## Al_Si defect in an a-HfO2/a-SiO2 stack between TiN(001) electrodes with 1.7 surplus O/nm², 2.9 Å from the electrode's outer plane at interface 2 (with the amorphous SiO2), at a site bonded to 4 O, 8.6×10¹³ per cm²
r2SCAN meta-GGA results
remark: one site in one model
number of Bader electrons that the electrode gains from the defect: -0.39
length of the Al atom's shortest bond, to O: 1.720 Å
Bader charge of the Al atom: 2.59 e

## Mg_Al in the TiN(001)/a-Al2O3/TiN(001) stack with 5.2 excess O per nm², mixed N/O site (1 N, 5 O), 2.4 Å from the electrode's outermost plane at interface 1, 8.6×10¹³ cm⁻²
DFT (PBEsol) results
remark: one site in one model
number of Bader electrons that the electrode gains from the defect: -0.36
Bader charge of the Mg atom: 1.73 e

## F_O in the TiN(111)/m-HfO2(001)/TiN(111) stack, in the m-HfO2 dielectric, 8.4 Å from the terminating plane of the electrode at interface 1, first shell of 3 Hf, density per area 6.3×10¹³ cm⁻²
LAK results
remark: one site in one model
number of Bader electrons that the electrode gains from the defect: -0.05
Bader charge of the F atom: -0.82 e

## an O vacancy in a stack of monoclinic HfO2(001) between Ti3AlC(001) electrodes, 4.1 Å from the electrode's outer plane at interface 1, in the monoclinic HfO2, at a site bonded to 4 Hf, 7.5×10¹³ per cm²
HSE06 hybrid DFT results
remark: one site in one model; includes a false magnetism of the electrode
number of Bader electrons that the electrode gains from the defect: -0.07
shortest distance across the vacancy, Hf-Hf: 3.38 Å